Compound & Space group & Theory & Theoretical Eg [eV] \\
\hline
SeF & P1 & r2SCAN+rVV10 & 1.72 \\
Np₂AcRb₃S₆ & C2/m, monoclinic & HSE06 & 1.71 \\
SrIn2F6 & C2/c & HSE06 & 3.85 \\
RuOBrCl & Imm2, orthorhombic & HSE06 & 1.98 \\
PdCu₂F₆ & C2/c, monoclinic & HSE06 & 2.94 \\
Nb3VTe8 & P-6m2 & HSE06 & 0.00 \\
NiPS & P2₁/c, monoclinic & r2SCAN & 0.00 \\
BaTc2F11 & I4/mcm & HSE06 & 0.63 \\